Q: What does HSE06 give for potassium platinum selenide (KPt2Se3) (R-3m, No. 166)?
A: The theoretical minimum direct band gap is 1.57 eV.

Q: What does r²SCAN+rVV10 give for rock-salt ZrC (Fm-3m)?
A: The ρ is 6.59 g/cm3, the decomposition energy ΔE_d (compound minus competing phases) is -70 meV atom⁻¹, the cohesive energy E_c is 7.88 eV/atom and the DOS at the Fermi level is 0.13 per eV per atom.
Experiment gives ZrC (Fm-3m) a density of 6.73 g/cm³ (cubic, 293 K) and a cohesive energy of 7.79 eV per atom (NaCl type).

Q: What does r²SCAN give for Hg3Ge3Si5O17 (P1, No. 1)?
A: The ρ is 4.15 g/cm3 and the cohesive energy E_c is 5.19 eV/atom.

Task: estimate the r²SCAN result for SrCaNF (F-43m, No. 216).
Answer: magnetization M 0.00 Bohr magnetons per atom

Q: What does r²SCAN with independent particles and HSE06's gap, where absorption reaches 1 per μm give for HgTe2O5 (Pbcn, No. 60) (remark: 0.48 eV above the gap)?
A: The optical absorption edge taken at α = 1 μm⁻¹ is 3.61 eV.

Task: estimate the r²SCAN result for ZnNi(CN)4 (P4_2/mcm, No. 132).
Answer: volume 17.8 Å³/atom

Q: What does r²SCAN give for AgInGeS4 (I-4, No. 82) (remark: without LO-TO splitting)?
A: The highest-frequency Γ mode without LO–TO splitting is 379 cm-1.

Task: estimate the r²SCAN result for Mn2RhH (I-4m2).
Answer: max. atomic moment 3.15 Bohr magnetons, net magnetization 0.00 T, unsigned degree of spin polarisation at E_F 0.0 % and energy by which FM order is favored over the best competing order -73 meV per magnetic atom